tantalum silicide TaSi2 (P6222), H hopping between interstitial positions, over-barrier hopping only, along [001], where transport is fastest, 1 bar H2 atmosphere, treated as an ideal dilute solution without compound formation by r2SCAN + harmonic transition-state theory (remark: not checked against measurements) -> log₁₀ of the permeability Φ (atoms m⁻¹ s⁻¹) at 100 °C -1.0, log₁₀ of the permeability Φ (atoms m⁻¹ s⁻¹) at 400 °C 8.0, log₁₀ of the permeability Φ (atoms m⁻¹ s⁻¹) at 800 °C 12.4
gas-phase dissociative electron attachment e⁻ + ScCl2(NEt2) → ScCl2⁻ + NEt2 by r2SCAN-D4//ωB97X-D3(BJ) (remark: not checked against measurements) -> minimum energy thermochemically required for the reaction at 0 K 2.36 eV
amorphous In-Zn-O with In:Zn = 5:1, In atom (with a share of the trapped electrons; neighbours O at 2.14, 2.21, 2.22 and 2.32 Å; nearest metal In at 2.85 Å; 2.85 Å from the defect) at interstitial H (charge -1; as a hydroxyl; nearest metals Zn at 2.5 Å, In at 2.6 Å, In at 2.9 Å, In at 2.9 Å and In at 3.0 Å) by LAK on r2SCAN geometries (remark: such values missed their lab check, which had only other elements; a learned potential made the glass; it may ionize in a larger cell; metals trap two of the electrons, and in HSE06 such forms are almost never as stable as charge +1) -> ¹¹⁵In NMR quadrupolar coupling parameter C_Q -216 MHz, quadrupolar asymmetry parameter ηQ 0.53
normal As–As bond in the vicinity of the In0.5Ga0.5As(001)/Al2O3 interface (In0.5Ga0.5As with As termination), 1.2 Å into the In0.5Ga0.5As from interface 1, the upper As-terminated (001) face of In0.5Ga0.5As against Al2O3, total charge 0, reaction: among the atoms of As-As + NH3, a step that breaks As-Al, O-Al and N-H and forms As-H by r2SCAN+rVV10 + transition-state theory with a kT/h prefactor (remark: one path at one site in one model; a more direct path may be much lower; the reactants have a lower arrangement; not checked against measurements) -> lg(kf/s⁻¹), ZPE-corrected, at 125 °C 0.9, lg(kf/s⁻¹), ZPE-corrected, at 400 °C 6.0